First-principles data

We ran PET-MAD-S 1.6 (machine-learned potential) on Al3 As3 Ga1 Sb1 in #156 and found that its E$_{form}$ is -0.44 eV atom⁻¹.
When O6 S1 Sn1 Sr1 in #149 is calculated with SevenNet-l3i5+D3(BJ) (machine-learned potential), the E$_{form}$ is -1.69 eV atom⁻¹.
We ran DFT-r2SCAN on Zr$_{6}$ScGa$_{2}$O$_{3}$ (zirconium scandium gallium oxide) in #12 and found that its E$_{form}$ is -1.46 eV atom⁻¹.
When I1 O1 Rb3 in #221 is calculated with DFT-r2SCAN, the E$_{form}$ is -1.43 eV atom⁻¹.
When Cu$_{3}$In$_{2}$ intermetallic in #12 is calculated with SCAN+rVV10 (remark: doubtful: it includes the strain energy of another functional's geometry), the E$_{form}$ is 0.09 eV atom⁻¹.
We ran rVV10 on Pt2 S6 Se1 Sn2 Te1 in #8 and found that its E$_{form}$ is -0.45 eV atom⁻¹.
When Hg2Zn5S5Te2 in R3m is calculated with DFT-r2SCAN, the E$_{form}$ is -0.59 eV atom⁻¹.
We ran DFT-PBEsol on Rb2SICl3Br2 in Fmm2 and found that its E$_{form}$ is -1.01 eV atom⁻¹.
When Au$_{3}$GaAlSb$_{5}$ (gold gallium aluminum antimonide) in #160 is calculated with DFT-r2SCAN, the E$_{form}$ is 0.02 eV atom⁻¹.
When Au1 H1 Se1 in #2 is calculated with rVV10 (remark: doubtful: it relaxed to a cell whose proportions differ from the given one's by over 8%), the E$_{form}$ is 0.00 eV atom⁻¹.
When Al$_{6}$WO$_{12}$ (aluminum tungsten oxide) in #148 is calculated with r2SCAN+D3(BJ), the E$_{form}$ is -3.00 eV atom⁻¹.
We ran DFT-PBEsol on HgPb3STe3 in R3m and found that its E$_{form}$ is -0.16 eV atom⁻¹.
When ZrIrSi (zirconium iridium silicide) in #62 is calculated with DFT-PBEsol, the E$_{form}$ is -1.18 eV atom⁻¹.
When Sb1 Te1 Zn1 in #31 is calculated with DFT-r2SCAN, the E$_{form}$ is -0.04 eV atom⁻¹.
When ScAl$_{4}$Sb$_{5}$ (scandium aluminum antimonide) in #82 is calculated with DFT-HSE06, the E$_{form}$ is -0.33 eV atom⁻¹.
When B1 Ga1 P2 in #8 is calculated with PET-MAD-S 1.6 (machine-learned potential), the E$_{form}$ is -0.36 eV atom⁻¹.